r2SCAN+rVV10 gives Nb₂O₂N (P3̄m1, #164) a net magnetization of 0.00 μ_B/atom. PBEsol gives CoOsIr₂ (P3̄m1, #164) a mean atomic volume of 13.3 A^3/atom. r2SCAN+U gives LiFe₃O₂F₆ (P4̄2₁m, #113) a ρ of 4.06 g/cm³ and a ΔE vs. competing phases of 43 meV per atom. r2SCAN+rVV10 gives RhAs (Pnma, #62) a ρ of 9.56 g/cm³, a ΔE vs. competing phases of 14 meV per atom, a cohesive energy of 4.98 eV/atom and a density of states at the Fermi level of 0.42 per eV per atom. When RhAs (Pnma) is measured, the density is 9.72 g/cm³ (cherepanovite, natural mineral with minor Ru, Pt, Ni, calculated from X-ray cell).